Simulation summary

At the EV93 level, a neutral Cs interstitial in CsF2 [I4/mmm] (30-atom cell) shows a net spin magnetisation per cell of 0.999 Bohr magnetons and a max. atomic spin moment m_s of 0.436 Bohr magnetons. At the GGA-PBEsol level, neutral interstitial F in CdZnGeO4 [Cm] (supercell of 28 atoms) shows a net spin magnetisation per cell of 1 Bohr magnetons and a max. atomic spin moment m_s of 0.129 Bohr magnetons. According to rMS-RPBEl, Mn substituting for Cd (site 5 of 5) in Cd8Se3Te5 [Cm] (1 in 16) has a net spin magnetisation per cell of 4.997 Bohr magnetons and a max. atomic spin moment m_s of 4.390 Bohr magnetons. According to GGA-PBEsol, Ni substituting for Rh in NaRhSe2 [R-3m] (1 in 7) has a net spin magnetisation per cell of 1 Bohr magnetons and a max. atomic spin moment m_s of 0.536 Bohr magnetons. According to HSE06, substitutional In on the Ge site in FeGe2 [I4/mcm] (on 1 of 16 sublattice sites) (remark: doubtful) has a net spin magnetisation per cell of 17.59 Bohr magnetons. At the TM level, substitutional Ta on the Zr site in MgZrF6 [Fm-3m] (on 1 of 4 sublattice sites) shows a net spin magnetisation per cell of 1 Bohr magnetons and a max. atomic spin moment m_s of 0.776 Bohr magnetons. According to r²SCAN, a neutral O self-interstitial in double perovskite Ca2MnWO6 (supercell of 40 atoms) (remark: not the ground state) has a net spin magnetisation per cell of 18 Bohr magnetons and a max. atomic spin moment m_s of 4.326 Bohr magnetons. According to r2SCAN-L, substitutional N on the O site (site 5 of 5) in clinohedrite (CaH2ZnSiO5) (on 1 of 20 sublattice sites) has a net spin magnetisation per cell of 1 Bohr magnetons and a max. atomic spin moment m_s of 0.545 Bohr magnetons. According to PBEsol+U, substitutional Bi on the Ge site in alpha-PbO2-type GeO2 (on 1 of 8 sublattice sites) (remark: doubtful) has a net spin magnetisation per cell of 0.258 Bohr magnetons and a max. atomic spin moment m_s of 0.055 Bohr magnetons. At the r2SCAN+D3(BJ) level, Sb substituting for Ge (5-fold site) in Na2Cu3Ge4O12 [P-1] (1 in 8) (remark: not the ground state) shows a net spin magnetisation per cell of 5 Bohr magnetons and a max. atomic spin moment m_s of 0.670 Bohr magnetons. According to LDA, a neutral In vacancy defect (site 4 of 4) in ordered InSe0.75S0.25 [R3m] (supercell of 32 atoms) (remark: doubtful) has a net spin magnetisation per cell of 0.233 Bohr magnetons and a max. atomic spin moment m_s of 0.080 Bohr magnetons. At the mTASK level, substitutional Ge on the N site (site 2 of 2) in β-NaFeO2-type MgSiN2 (on 1 of 16 sublattice sites) shows a net spin magnetisation per cell of 0.994 Bohr magnetons and a max. atomic spin moment m_s of 0.377 Bohr magnetons. At the TASK level, Sn substituting for Sb in RaCa2Sb2 [P-3m1] (1 in 12) shows a net spin magnetisation per cell of 1 Bohr magnetons and a max. atomic spin moment m_s of 0.299 Bohr magnetons. According to TASK, substitutional P on the Ni site in BaNiO3 [P6_3mc] (doped with 25% phosphorus) has a net spin magnetisation per cell of 1 Bohr magnetons and a max. atomic spin moment m_s of 0.814 Bohr magnetons. According to r2SCAN+rVV10, substitutional Cl on the S site (site 3 of 3) in Ba6PtS5 [C2/m] (on 1 of 15 sublattice sites) (remark: doubtful: the moment doesn't fit the electron count, so bands are partly filled on this k-mesh) has a net spin magnetisation per cell of 0.623 Bohr magnetons and a max. atomic spin moment m_s of 0.014 Bohr magnetons. According to GGA-PBEsol, a neutral Zn vacancy in Hg2Zn2OF6 [Fd-3m] (44-atom cell) (remark: doubtful: the moment doesn't fit the electron count, so bands are partly filled on this k-mesh) has a net spin magnetisation per cell of 1.7 Bohr magnetons and a max. atomic spin moment m_s of 0.300 Bohr magnetons.